First-principles data

HSE run on Hf3Zr4GeO16 [P-4] finished: computed band gap = 5.99 eV